Calculations on a surface W atom (bonded to 10 W, and to 2 C of the adsorbate; level with the adsorbate-free surface's top heavy atom) beside the adsorbed product of the step W(CO)6 → W(CO)5* + CO* on bare W(110) slab (surface coverage 0.88 nm⁻²) with r2SCAN+rVV10 (remark: the product may have lower forms) yield a shortest W–W bond of 2.67 Å, a largest bonded W–W distance of 3.32 Å, a smallest r(W–C) to the adsorbed species of 2.10 Å and a maximum bond length r_max(W–C_ads) of 2.38 Å.